First-principles data

With DD-RSH-CAM, we obtain for an O(Se) center in Zn4SeS3 [P-43m, no. 215] (atomically ordered alloy) a single stable charge state of the dopant of 0.00 e.

With DFT-HSE06, we obtain for a K(i) center in c-BN (remark: a lower state may be missing; the carriers may be the host's own; a further charge may be stable; this method missed its lab check) a single stable charge state of the dopant of 1 e.